First-principles data

[HISS] Ge13Si3 [Cm]: theoretical largest gap near EF = 1.263 eV, theoretical energy separation between the highest filled and lowest empty states = 1.263 eV
[hybrid DFT (HSE06)] orthorhombic Mg2RhNiSb2 [Ibam], (010)-oriented surface, 6.2 Å film: vacuum work function = 4.2 eV
[HSEsol] Pb3Sn2Se2Te3 [R3m], (11-20) surface, 4.4 Å film: ionization energy = 5.1 eV
[hybrid DFT (HSE06)] orthorhombic Cs2PdH2 [Pnnm], (001)-oriented surface, 8.1 Å film: theoretical direct gap Eg,dir = 2.224 eV
[DFT-PBEsol] PdAu2Sn2Sb2 [C2/m], (110) surface, 7.9 Å film: surface formation energy = 0.7 J/m^2
[DFT (r2SCAN)] trigonal CsRhSe2 [P-3m1], neutral V_Cs, 36-atom cell (remark: doubtful: the moment doesn't fit the electron count, so bands are partly filled on this k-mesh): cell spin magnetic moment = 0.502 μB, largest local magnetic moment (spin contribution) = 0.032 μB
[DFT-PBEsol] monoclinic Fe4Pt3Pd2 [C2/m]: minimum optical phonon frequency ω_min at the Γ point (imaginary modes negative) = 71.28 cm^-1
[mTASK] trigonal silver hexafluorotitanate [P-31m], Mn_Ag, 1 in 6: cell spin magnetic moment = 6 μB, largest local magnetic moment (spin contribution) = 4.747 μB
[DFT-PBEsol] CsHgFCl2 [P21/m], (010) surface, 11.2 Å film: ionization energy = 6.2 eV
[r²SCAN-L] rhombohedral Mg2Sc2Pt3 [R-3m], neutral Sc_Pt (14-fold site), 49-atom cell: average DOS within approximately ±0.4 eV of the Fermi level = 0.509 states/eV per atom
[hybrid DFT (HSE06)] monoclinic CoPt3Ni2Al6 [C2/m]: cell spin magnetic moment = 3.54 μB, largest local magnetic moment (spin contribution) = 1.731 μB
[DFT (r2SCAN)] hexagonal Y6GaSb2 [P-62m], (10-10)-oriented surface, 21.2 Å film: average DOS within approximately ±0.2 eV of the Fermi level = 1.167 states/eV per atom
[DFT (r2SCAN)] Mo2SSeTe2, Bi_Se in a sheet, 1 in 6: cell length a = 3.394 Å, b-axis lattice constant = 5.868 Å, thickness t measured between outermost atomic centres = 3.979 Å, average bond length at the dopant site (3 nearest neighbors) = 2.878 Å, relative change in area per atom = 0.225 %
[DFT-PBEsol] Cu2CdGeS3Se [Cm]: ΔHf = -0.4 eV per atom
[DFT (r2SCAN)] cubic Ca6SnO8 [Fm-3m], H_O (6-fold site), 1 in 16 (remark: doubtful): cell spin magnetic moment = 0.123 μB, largest local magnetic moment (spin contribution) = 0.006 μB
[PBEsol+D3(BJ)] cubic Mg3Ga [Pm-3m], (111)-oriented surface, 12.5 Å film (remark: doubtful: it includes the strain energy of another functional's geometry): surface formation energy = 1.0 J/m^2